When the (110) intermetallic Co5Pd surface in P4/mmm, no. 123 (7.2 Å thick layer) is calculated with MEAM (force field), the specific surface energy is 2.18 J/m2.
We ran HSE06 on germanium incorporated on the gallium sublattice (GeGa) (site 5 of 6) in gallium aluminum nitride (Ga6AlN7) in R3m, no. 160 (5.56% Ge doping) and found that its calculated max. energy gap near E_F is 2.568 eV and its calculated electronic gap between occupied and empty levels is 0.000 eV.